First-principles data

- Ga2InSr [Pnma, No. 62]: r2SCAN meta-GGA mean Bader basin volume V_Bader of Sr 20.7 Å3, mean Bader basin volume V_Bader of In 27.6 Å3, mean Bader basin volume V_Bader of Ga 25.8 Å3
- Ca2Au3Ga6 [P-62m]: r2SCAN meta-GGA mean Bader basin volume V_Bader of Ca 14.2 Å3, mean Bader basin volume V_Bader of Au 28.2 Å3, mean Bader basin volume V_Bader of Ga 18.1 Å3
- potassium ytterbium diselenide [R-3m, No. 166]: r²SCAN+rVV10 mean Bader basin volume V_Bader of K 21.2 Å3, mean Bader basin volume V_Bader of Yb 15.4 Å3, mean Bader basin volume V_Bader of Se 37.8 Å3
- FePt6Al [P4/mmm]: r2SCAN meta-GGA mean Bader basin volume V_Bader of Fe 9.5 Å3, mean Bader basin volume V_Bader of Pt 17.1 Å3, mean Bader basin volume V_Bader of Al 5.1 Å3
- CIn2La6O [Fm-3m, No. 225]: r2SCAN meta-GGA mean Bader basin volume V_Bader of La 25.8 Å3, mean Bader basin volume V_Bader of In 45.5 Å3, mean Bader basin volume V_Bader of C 17.3 Å3, mean Bader basin volume V_Bader of O 13.5 Å3
- Rb2Se4SrU [P2/m, No. 10]: r²SCAN+rVV10 mean Bader basin volume V_Bader of Rb 29.2 Å3, mean Bader basin volume V_Bader of Sr 19.4 Å3, mean Bader basin volume V_Bader of U 21.6 Å3, mean Bader basin volume V_Bader of Se 40.4 Å3
- CaCuGaGe2 [I-4m2, No. 119]: r2SCAN meta-GGA mean Bader basin volume V_Bader of Ca 14.3 Å3, mean Bader basin volume V_Bader of Cu 16.1 Å3, mean Bader basin volume V_Bader of Ga 17.4 Å3, mean Bader basin volume V_Bader of Ge 22.8 Å3
- Ir6Mg5W [Immm, No. 71]: r2SCAN meta-GGA mean Bader basin volume V_Bader of Mg 4.8 Å3, mean Bader basin volume V_Bader of W 12.8 Å3, mean Bader basin volume V_Bader of Ir 23.5 Å3